otherwise H-terminated Si(001)-(2×1) with rebonded SB steps, reaction Si2Cl6(g) → SiCl3* + SiCl3* (dissociative adsorption) at two neighbouring rebonded atoms at a step's foot (bare Si and bare Si), 4.73 nm² simulation cell by r2SCAN+rVV10 → smaller of the two new Si–Si bond distances in the product structure 2.33 Å, length of the longer of the two new Si–Si bonds in the product 2.35 Å